{"formula": "silicon-I", "case": "Tc_i, charge -1, spin 1, about Td symmetry, nucleus: Si with 4 Si at 2.31 to 2.36 Å, 4.77 Å from the atom with the most spin, mean of 4 alike", "xc": "PBEsol on HSE06 geometries", "remark": "sensitive to the k-mesh", "N↑ − N↓ in the atom's Voronoi cell [electrons]": 0.015}